## B on Si's site with added H near the interface of nitrided SiO2 on 4H-SiC(11-20), d = 1.9 Å into 4H-SiC from interface 1
HISS results
remark: one site in one model; shallow levels aren't counted
stable charge with the Fermi level at the VBM of 4H-SiC: 1 e
stable charge with the Fermi level at the CBM of 4H-SiC: 0.00 e